DFT results

With r2SCAN, we obtain for W$_{2}$NbGe$_{6}$ (C222, #21) a DOS near E$_{F}$ (about ±0.2 eV) of 0.311 states/eV per atom. With PBEsol, we obtain for Ni$_{3}$CoSi$_{4}$ (Pm, #6) (+1% biaxial strain in the (100) plane) a DOS near E$_{F}$ (about ±0.2 eV) of 0.269 states/eV per atom, an E(ε) − E(0) of 1.712 meV/atom and an average in-plane stress (tensile positive) of 2.306 GPa. With PET-MAD-S 1.6 (machine-learned potential), we obtain for YAg4In (F-43m) (-1% biaxial strain in the (001) plane) a volume per atom of 19.9 A^3/atom. With PBEsol, we obtain for YLa (P$\bar{6}$m2, #187) (+1.2% biaxial strain in the (0001) plane) a DOS near E$_{F}$ (about ±0.2 eV) of 1.874 states/eV per atom, a mean carrier speed at the Fermi energy of 2.738 10⁵ m/s, an E(ε) − E(0) of 1.892 meV/atom and an average in-plane stress (tensile positive) of 0.739 GPa. With HSE06@PBE, we obtain for BiLiCs$_{2}$Br$_{6}$ (P4/mmm, #123) (on the lattice of Cs2LiBiI6) a calculated smallest valence-to-conduction band gap at the same k-point of 2.012 eV. With r2SCAN, we obtain for alpha-PbF$_{2}$ (Pnma, #62) a reciprocal of the direction-averaged inverse hole effective mass of 1.766 m₀. Calculations on ZnAuNiPd (F$\bar{4}$3m, #216) with SCAN yield a DOS near E$_{F}$ (about ±0.4 eV) of 0.607 states/eV per atom. Calculations on a two-dimensional crystal of NbNaCl$_{6}$ (-3% biaxial strain in its plane) with HSE06@PBE yield a calculated smallest valence-to-conduction band gap at the same k-point of 3.953 eV.